{"formula": "4H-SiC", "case": "native C interstitial complexed with a native C interstitial, spin magnetic moments of 1 and 0 μB in charge states +1 and 0, respectively", "xc": "DD-r2SCAN", "ΔQ in the one-dimensional configuration coordinate diagram (+1/0) [amu^½ Å]": 0.75, "largest shift in atomic position between the relaxed +1 and 0 charge states [angstrom]": 0.08}
{"formula": "low quartz (SiO2)", "case": "Ge-on-Si substitution complexed with an Al-on-Si substitution, spin magnetic moments of 1 and 0 μB in charge states 0 and -1, respectively", "xc": "DFT (r2SCAN)", "ΔQ in the one-dimensional configuration coordinate diagram (0/-1) [amu^½ Å]": 1.32, "largest shift in atomic position between the relaxed 0 and -1 charge states [angstrom]": 0.07}